Computed values

crystal & symmetry & case & functional & remark & result \\
\hline
monoclinic C$_{4}$TaTiWZr & Cm & - & r²SCAN & - & formation enthalpy -0.71 eV per atom \\
monoclinic IrP$_{2}$ & P2$_{1}$/c & (010) surface plane, d$_{slab}$ = 14.5 Å & HSE & - & computed direct gap E$_{g}$,dir 0.686 eV \\
trigonal HMgPRa & P3m1 & - & r²SCAN & - & computed VBM–CBM gap 2.37 eV \\
monoclinic CoHf$_{2}$Sn & P2$_{1}$/m & (010) surface plane, d$_{slab}$ = 3.6 Å & SevenNet-0 (machine-learned potential) & - & surface formation energy 1.58 J m⁻² \\
AlBN2 & Imm2 & In substituting for B (site 3 of 3), 12.5% In & r²SCAN+D3(BJ) & - & ⟨d$_{NN}$⟩ (dopant site, 3-fold coordination) 2.102 Å; ΔV/V (per-atom volumes) -3.392 % \\
orthorhombic AuIn$_{4}$PdSr$_{2}$ & Amm2 & - & GGA-PBEsol & - & computed VBM–CBM gap 0.00 eV \\
trigonal CGaMnMo & P-3m1 & (11-20) surface plane, d$_{slab}$ = 5.9 Å & HSE & - & work function Φ 4.00 eV \\
tetragonal PbS$_{5}$Sn$_{4}$ & I4 & neutral sulfur monovacancy (V$_{\mathrm{S}}$) (next to 1 Pb and 5 Sn), simulation box of 30 atoms & HISS & doubtful: the cells may differ in a second way, such as a distortion that only some of them made, so their differences needn't come from the stated change & computed widest DOS gap near the Fermi level E$_{F}$ 0.495 eV; computed electronic gap between occupied and empty levels 0.495 eV \\
trigonal AgAlS$_{2}$ & P3m1 & chromium incorporated on the silver sublattice (Cr$_{\mathrm{Ag}}$), 1-in-9 replacement & r²SCAN & - & a 3.514 Å; unit-cell parameter c 6.842 Å; ⟨d$_{NN}$⟩ (dopant site, 4-fold coordination) 2.552 Å; ΔV/V (per-atom volumes) -0.319 % \\
MoW4Al & C2/m & - & r²SCAN & - & crystallographic density D$_{x}$ 15.16 g/cm3; average nearest-neighbour interatomic distance 2.698 Å; a 9.879 Å; b-axis lattice constant 3.160 Å; unit-cell parameter c 6.369 Å; cell angle beta (conventional cell) 108.9 deg \\
Nb4AuAlC2 & P-6m2 & (11-20) surface, 6.2 Å film & GGA-PBEsol & doubtful: the cells may differ in a second way, such as a distortion that only some of them made, so their differences needn't come from the stated change & work function Φ 3.64 eV \\
monoclinic Al$_{6}$Au$_{2}$Pd & C2/m & neutral aluminum monovacancy (V$_{\mathrm{Al}}$) (next to 6 Al, 2 Au and 2 Pd), pure-element reservoirs, 45-atom supercell & r²SCAN & - & energy of formation 2.13 eV \\
tetragonal HfN$_{4}$Ti$_{2}$V & P4mm & tin incorporated on the titanium sublattice (Sn$_{\mathrm{Ti}}$) (site 1 of 2), 1-in-8 replacement & r²SCAN+D3(BJ)-ATM & - & spin polarisation near the Fermi level 22.11 %; total spin moment per cell 7.74 μ_B; highest spin magnetic moment among all atomic sites 1.683 μ_B \\
orthorhombic Ga$_{3}$Y$_{4}$Zn & Imm2 & (010) surface plane, d$_{slab}$ = 10.7 Å & HSE & doubtful: it includes the strain energy of another functional's geometry & surface formation energy 1.36 J m⁻² \\
tetragonal Cl$_{6}$PoRb$_{2}$ & I4/m & - & GGA-PBEsol & without LO-TO splitting & maximum zone-center phonon frequency (no LO-TO splitting) 282 cm^-1 \\
rhombohedral Ag$_{6}$Pt$_{7}$ & R-3m & - & r²SCAN & - & V/N 17.1 Å³ per atom \\